Simulation summary

* 4H-silicon carbide in No. 186, Sc–S defect pair (Sc_Si–S_C), most favourable atomic arrangement for each defect charge: DD-r2SCAN (remark: not checked against measurements) relaxation volume for q = +1, EF at the VBM 18.1 Å^3, relaxation volume in charge state +1 with the Fermi level at the conduction band minimum 18.5 Å^3, biaxial strain coefficient of the formation energy ((001) plane, tensile strain positive) in charge state +1, Fermi energy at the valence-band maximum -673 meV/%, ∂E_form/∂ε for [100] uniaxial loading with free lateral relaxation, tensile strain positive, charge +1, Fermi energy at the VBM -269 meV/%
* zinc blende indium phosphide, Se–Mg defect pair (Se_P–Mg_In), most favourable atomic arrangement for each defect charge: HSE06 relaxation volume in charge state 0 3.7 Å^3, strain derivative of the formation energy in charge state 0 under tensile biaxial strain in the (001) plane -15 meV/%, dE_f/dε for uniaxial stress ∥ [110] (ε > 0 in tension, q = 0, min. over orientations) -9 meV/%, highest slope of formation energy vs. tensile strain among defect orientations, uniaxial stress along [110], charge 0 -5 meV/%
* hafnon (hafnium silicate), H–La defect pair (H_i–La_Hf), most favourable atomic arrangement for each defect charge: r²SCAN (remark: not checked against measurements) relaxation volume in charge state 0 19.4 Å^3, strain derivative of the formation energy in charge state 0 under tensile biaxial strain in the (001) plane -417 meV/%, dE_f/dε for uniaxial stress ∥ [100] (ε > 0 in tension, q = 0, min. over orientations) -233 meV/%, highest slope of formation energy vs. tensile strain among defect orientations, uniaxial stress along [100], charge 0 -163 meV/%
* wurtzite aluminum nitride, S–O defect pair (S_N–O_N), most favourable atomic arrangement for each defect charge: r²SCAN (remark: not checked against measurements) relaxation volume in charge state 0 17.0 Å^3, strain derivative of the formation energy in charge state 0 under tensile biaxial strain in the (001) plane -302 meV/%, dE_f/dε for uniaxial stress ∥ [100] (ε > 0 in tension, q = 0, min. over orientations) -163 meV/%, highest slope of formation energy vs. tensile strain among defect orientations, uniaxial stress along [100], charge 0 -63 meV/%
* W in Im-3m, Ga on W's site next to a vacancy of W, in the lowest form on its migration path: RPBE (remark: the same calculation in PBEsol missed its lab check) Ω_rel -6.2 Å^3
* tantalum nitride in No. 189, C_i migration, stable site: C on an N site with the N kicked out, topmost saddle for [001] hopping, C next to 1 N, host N pushed off-site: r²SCAN (remark: rough, from a coarse k-mesh) Ω_rel 11.1 Å^3
* diamond-cubic Ge in Fd-3m, S on Ge's site, in its lowest form at each charge: r²SCAN relaxation volume in charge state 0 3.5 Å^3, strain derivative of the formation energy in charge state 0 under tensile biaxial strain in the (001) plane -21 meV/%, dE_f/dε for uniaxial stress ∥ [110] (ε > 0 in tension, q = 0, min. over orientations) -52 meV/%, highest slope of formation energy vs. tensile strain among defect orientations, uniaxial stress along [110], charge 0 32 meV/%
* cassiterite (tin dioxide), Zn–F defect pair (Zn_Sn–F_O), most favourable atomic arrangement for each defect charge: HSE06 (remark: not checked against measurements) relaxation volume for q = -1, EF at the VBM 2.1 Å^3, relaxation volume in charge state -1 with the Fermi level at the conduction band minimum -6.8 Å^3, biaxial strain coefficient of the formation energy ((001) plane, tensile strain positive) in charge state -1, Fermi energy at the valence-band maximum -47 meV/%, ∂E_form/∂ε for [100] uniaxial loading with free lateral relaxation, tensile strain positive, charge -1, Fermi energy at the VBM -10 meV/%
* ZB gallium arsenide, H–Si defect pair (H_i–Si_Ga), most favourable atomic arrangement for each defect charge: DD-r2SCAN (remark: the pair may not be bound) relaxation volume for q = +2, EF at the VBM 12.3 Å^3, relaxation volume in charge state +2 with the Fermi level at the conduction band minimum 48.6 Å^3, minimum dE_f/dε over defect orientations for biaxial tensile strain in the (001) plane, q = +2, EF at the VBM -80 meV/%, biaxial strain coefficient of the defect formation energy ((001) plane, tensile positive), highest value over all orientations, charge state +2, Fermi energy at the valence-band edge -59 meV/%, minimum ∂E_form/∂ε over orientations, uniaxial tension along [110] with lateral relaxation, charge state +2, Fermi level at Ev -58 meV/%, max. dE_f/dε over orientations (uniaxial stress ∥ [110], tensile ε > 0, q = +2, EF = E_VBM) -18 meV/%
* wurtzite GaN in P63mc, F on N's site next to Ge on Ga's site, in its lowest form at each charge: HSE06 (remark: the pair may not be bound; not checked against measurements) relaxation volume for q = +3, EF at the VBM 8.9 Å^3, relaxation volume in charge state +3 with the Fermi level at the conduction band minimum 27.2 Å^3, biaxial strain coefficient of the formation energy ((001) plane, tensile strain positive) in charge state +3, Fermi energy at the valence-band maximum -252 meV/%, minimum ∂E_form/∂ε over orientations, uniaxial tension along [100] with lateral relaxation, charge state +3, Fermi level at Ev -88 meV/%, max. dE_f/dε over orientations (uniaxial stress ∥ [100], tensile ε > 0, q = +3, EF = E_VBM) -82 meV/%
* RuO2 in P42/mnm, Cl trapped at a vacancy of Ru, Cl next to 1 O: r²SCAN (remark: run without spin, though r2SCAN would give the crystal moments; rough, from a coarse k-mesh) Ω_rel 7.0 Å^3
* silicon-I, Ni–S defect pair (Ni_i–S_Si), most favourable atomic arrangement for each defect charge: DD-r2SCAN relaxation volume for q = +1, EF at the VBM 6.0 Å^3, relaxation volume in charge state +1 with the Fermi level at the conduction band minimum 3.3 Å^3, minimum dE_f/dε over defect orientations for biaxial tensile strain in the (001) plane, q = +1, EF at the VBM -79 meV/%, biaxial strain coefficient of the defect formation energy ((001) plane, tensile positive), highest value over all orientations, charge state +1, Fermi energy at the valence-band edge -2 meV/%, minimum ∂E_form/∂ε over orientations, uniaxial tension along [110] with lateral relaxation, charge state +1, Fermi level at Ev -82 meV/%, max. dE_f/dε over orientations (uniaxial stress ∥ [110], tensile ε > 0, q = +1, EF = E_VBM) 10 meV/%
* m-hafnium oxide, S–La defect pair (S_O–La_Hf), most favourable atomic arrangement for each defect charge: HSE06 (remark: not checked against measurements) relaxation volume for q = +1, EF at the VBM 19.3 Å^3, relaxation volume in charge state +1 with the Fermi level at the conduction band minimum 19.4 Å^3, biaxial strain coefficient of the formation energy ((001) plane, tensile strain positive) in charge state +1, Fermi energy at the valence-band maximum -488 meV/%, ∂E_form/∂ε for [100] uniaxial loading with free lateral relaxation, tensile strain positive, charge +1, Fermi energy at the VBM -138 meV/%
* corundum (alumina), Cl–C defect pair (Cl_O–C_O), most favourable atomic arrangement for each defect charge: r²SCAN (remark: not checked against measurements) relaxation volume in charge state 0 17.7 Å^3
* wurtzite beryllium oxide, vacancy–Li defect pair (V_O–Li_Be), most favourable atomic arrangement for each defect charge: HSE06 (remark: not checked against measurements) relaxation volume in charge state 0 4.3 Å^3, strain derivative of the formation energy in charge state 0 under tensile biaxial strain in the (001) plane -104 meV/%, dE_f/dε for uniaxial stress ∥ [100] (ε > 0 in tension, q = 0, min. over orientations) -48 meV/%, highest slope of formation energy vs. tensile strain among defect orientations, uniaxial stress along [100], charge 0 -35 meV/%
* beta-Si3N4 in P63/m, Al on Si's site next to Al on Si's site, in its lowest form at each charge: DD-r2SCAN (remark: not checked against measurements) relaxation volume for q = -1, EF at the VBM 9.4 Å^3, relaxation volume in charge state -1 with the Fermi level at the conduction band minimum 7.2 Å^3
* cubic boron arsenide in No. 216, interstitial Pt atom, in the lowest-lying minimum on its diffusion path: PBEsol (remark: not checked against measurements) relaxation volume in charge state 0 23.1 Å^3
* C-type yttrium oxide, interstitial La atom, in the lowest-lying minimum on its diffusion path: PBEsol (remark: not checked against measurements) relaxation volume for q = +3, EF at the VBM 17.8 Å^3, relaxation volume in charge state +3 with the Fermi level at the conduction band minimum 30.1 Å^3
* low quartz (silica), Cu–Al defect pair (Cu_i–Al_Si), most favourable atomic arrangement for each defect charge: DD-r2SCAN (remark: not checked against measurements) relaxation volume in charge state 0 20.9 Å^3, strain derivative of the formation energy in charge state 0 under tensile biaxial strain in the (001) plane -103 meV/%, dE_f/dε for uniaxial stress ∥ [100] (ε > 0 in tension, q = 0, min. over orientations) -55 meV/%, highest slope of formation energy vs. tensile strain among defect orientations, uniaxial stress along [100], charge 0 -31 meV/%
* sinoite (disilicon dinitride oxide), interstitial S atom, in the lowest-lying minimum on its diffusion path: r²SCAN (remark: a rival form or path lies close; not checked against measurements) relaxation volume in charge state 0 7.0 Å^3
* BN in F-43m, Ti on B's site next to a vacancy of B, in the lowest form on its migration path: r²SCAN (remark: not checked against measurements) relaxation volume for q = -2, EF at the VBM 11.8 Å^3, relaxation volume in charge state -2 with the Fermi level at the conduction band minimum 10.7 Å^3
* cubic diamond (carbon), Sn–Mg defect pair (Sn_C–Mg_C), most favourable atomic arrangement for each defect charge: DD-r2SCAN relaxation volume in charge state 0 22.4 Å^3, strain derivative of the formation energy in charge state 0 under tensile biaxial strain in the (001) plane -1172 meV/%, dE_f/dε for uniaxial stress ∥ [110] (ε > 0 in tension, q = 0, min. over orientations) -747 meV/%, highest slope of formation energy vs. tensile strain among defect orientations, uniaxial stress along [110], charge 0 -413 meV/%
* zinc blende ZnS, Au atom occupying a Zn lattice site, most favourable atomic arrangement for each defect charge: DD-r2SCAN (remark: not checked against measurements) relaxation volume in charge state 0 5.6 Å^3, minimum dE_f/dε over defect orientations for biaxial tensile strain in the (001) plane, charge state 0 -71 meV/%, biaxial strain coefficient of the defect formation energy ((001) plane, tensile positive), highest value over all orientations, charge state 0 2 meV/%, dE_f/dε for uniaxial stress ∥ [110] (ε > 0 in tension, q = 0, min. over orientations) -50 meV/%, highest slope of formation energy vs. tensile strain among defect orientations, uniaxial stress along [110], charge 0 13 meV/%
* zinc blende gallium phosphide in No. 216, Nb atom occupying a Ga lattice site, most favourable atomic arrangement for each defect charge: HSE06 (remark: the spin is unsure; not checked against measurements) relaxation volume for q = -1, EF at the VBM 6.2 Å^3, relaxation volume in charge state -1 with the Fermi level at the conduction band minimum 9.5 Å^3, minimum dE_f/dε over defect orientations for biaxial tensile strain in the (001) plane, q = -1, EF at the VBM -53 meV/%, biaxial strain coefficient of the defect formation energy ((001) plane, tensile positive), highest value over all orientations, charge state -1, Fermi energy at the valence-band edge -11 meV/%, minimum ∂E_form/∂ε over orientations, uniaxial tension along [110] with lateral relaxation, charge state -1, Fermi level at Ev -26 meV/%, max. dE_f/dε over orientations (uniaxial stress ∥ [110], tensile ε > 0, q = -1, EF = E_VBM) -5 meV/%